DFT results

* SrRu₂GeP (space group I4mm), point defect Oᵢ⁰, vs. pure elements, 25 atoms/cell: r2SCAN defect formation enthalpy ΔHf -2.9 eV
* LiSrCuF₆ (space group P312): PBEsol+DMFT highest long-lived on-site d-electron moment in the paramagnetic (PM) phase 1.790 μ_B, maximum instantaneous local moment of a d shell 1.839 μ_B
* TiW₃ (110) (space group Fm-3m), thickness t = 8.9 Å: r2SCAN calculated E_gap 0.0 eV
* yttrium hexaboride (YB₆) (space group Pm-3m), (110) surface plane, thickness t = 11.5 Å: r2SCAN+SOC (remark: doubtful: it includes the strain energy of another functional's geometry) γ_surf 2.8 J/m²
* layered perovskite SRO214 (space group I4/mmm): v2-sregTM DOS near EF (about ±0.2 eV) 0.515 states/eV per atom
* Zr₅TiIr₂ (space group P-4m2): vdW-DF3-opt2 DOS near EF (about ±0.4 eV) 1.236 states/eV per atom
* Nb6Mo5Pt (space group Immm), (001) surface, 20.3 Å film: r2SCAN calculated E_gap 0.0 eV
* Hf₂ZrSe₂Te₄ (space group P3m1), point defect Sb_Se (next to 3 Zr), substituted fraction x = 1/8: rVV10 ΔE_sub 2.0 eV
* Pb5S2Te3 (space group C2/m), As substituting for Te (site 1 of 2), 1 in 9: rev-vdW-DF2 calculated maximum bandgap in the neighbourhood of the Fermi energy 0.425 eV, calculated energy gap between occupied and unoccupied states 0.000 eV
* BaMnIrAs₂ (space group I-4m2): optB86b-vdW+SOC (remark: not the ground state) calculated E_gap 0.0 eV
* AlB2-type titanium diboride, point defect Re_Ti, substituted fraction x = 1/8: PBEsol ΔE_sub 3.1 eV
* Fe₄CoAl₂ (0001) (space group R-3m), thickness t = 11.5 Å: vdW-DF2 DOS near EF (about ±0.2 eV) 0.971 states/eV per atom, spin polarisation of the electronic states near the Fermi level -23.70 %, largest local magnetic moment (spin contribution) 2.595 μ_B
* HfW₂MoSi₈ (space group Fmmm), point defect Al_Si (next to 1 Mo, 5 Si and 4 W), substituted fraction x = 1/16: r2SCAN+SOC DOS near EF (about ±0.4 eV) 0.291 states/eV per atom
* TaRh₃ (0001) (space group P6₃/mmc), thickness t = 13.3 Å: r2SCAN DOS near EF (about ±0.2 eV) 0.847 states/eV per atom
* TiTaSn, (001) slab, approx. thickness 7 Å, Al instead of the outermost Sn: HSE06 calculated E_gap 0.0 eV
* GaAl₃As₂Sb₂ (11-20) (space group P3m1), thickness t = 4.2 Å: PBEsol calculated E_gap 1.6 eV